Computed values

the gas-phase conversion of Ir(CH2CHCH2)(CO)3 to Ir(HCOO)(CO)3 via protonolysis by HCOOH with release of CH3CHCH2 was studied in ωB97X-D3(BJ), where its length of the first reactant's iridium–carbon bond undergoing reaction equals 2.13 Å, its Mayer bond order in reactant 1 of the Ir–C bond involved in the reaction equals 1.79, its Hirshfeld stockholder charge of the first reactant's iridium atom equals 0.07 e, its separation between the H and O atoms of the second reactant's reacting bond equals 0.97 Å and its H-O Mayer BO (reacting bond, reactant 2) equals 0.95.

Hf0.5Zr0.5O2 with the monoclinic P21/c structure, N incorporated on 9.38% of anion sites, O-site vacancies (4.69%) providing charge compensation (σ = 0, single SQS configuration, Hf16Zr16O55N6) was studied in r2SCAN+rVV10, where its mean Born dynamical charge of Hf equals 5.15 e, its mean Born dynamical charge of Zr equals 5.10 e, its mean Born dynamical charge of O equals -2.64 e and its mean Born dynamical charge of N equals -3.14 e.

the aqueous equilibrium [Si(C6H5O2)(OH)3] ⇌ [Si(C6H4O2)(OH)3]⁻ + H⁺ (ligand, in any protonation state: catecholate) was studied in LC-ωPBE-D3(BJ)/SMD//B3LYP-D4 with no outer waters and a literature proton hydration energy (remark: the same calculation in ωB97M-V/SMD missed its lab check; the method's mean absolute error on like measurements is 4.1 log units), where its dissociation constant (pKa, 25 °C) equals 5.5.

the loss of H⁺ from [Pd(C2H3N3)(H2O)3]²⁺ to form [Pd(C2H3N3)(OH)(H2O)2]⁺ in aqueous solution (ligand, in any protonation state: 1,2,4-triazole) was studied in r2SCAN-D4/SMD//B3LYP-D4 with no outer waters and a literature proton hydration energy (remark: the same calculation in ωB97M-V/SMD missed its lab check; the method's mean absolute error on like measurements is 4.0 log units), where its dissociation constant (pKa, 25 °C) equals -0.6.